Within DD-r2SCAN, a pair made of antisite Si on the C sublattice and substitutional Sc on the Si site in 4H-SiC (P63mc) (charge-state-specific ground-state geometry) (remark: not checked against measurements) is found to have a lowest principal elastic dipole moment at charge 0 (positive sign: defect expands the lattice) of 13.8 eV, a P2 (q = 0), elastic dipole tensor eigenvalue with P1 ≤ P2 ≤ P3 (positive for expansion) of 44.0 eV and a largest principal value of the elastic dipole tensor in charge state 0 (positive for lattice expansion) of 44.0 eV.

An O atom (bonded to 1 Ga and 3 Zn; 3.00 Å from the defect) at interstitial H (charge +1; as a hydroxyl; nearest metals Ga at 2.4 Å, Zn at 2.4 Å, Ga at 2.7 Å, Ga at 2.7 Å and Zn at 2.9 Å) in amorphous Ga-Zn mixed oxide with a molar Ga-to-Zn ratio of 1:1 was studied in LAK on r2SCAN geometries (remark: such values missed their lab check; a learned potential made the glass; includes a lasting rearrangement of the glass), where its electric quadrupole coupling constant C_Q of the O-17 nucleus equals 1.51 MHz.

A C atom (bonded to 3 H and N; one of 2 alike) of intact adsorbed SiMe3(NMe2) on bare Cu2O(111) (coverage 0.81 per nm²) was studied in HSE06 ΔSCF on r2SCAN+rVV10 geometries (remark: not checked against measurements; another termination may be more stable; the surface is metastable, as it has a lower form), where its ΔBE(C 1s) vs. C bonded to 3 H and 1 N in Me3SiNMe2(g) equals -0.17 eV.

A C interstitial in zincblende ZnS was studied in r²SCAN, where its nearest-neighbor C-S distance (charge state +1) equals 1.60 Å, its nearest-neighbor C-S distance (charge state -1) equals 1.72 Å and its nearest-neighbor C-S distance (charge state -2) equals 1.77 Å.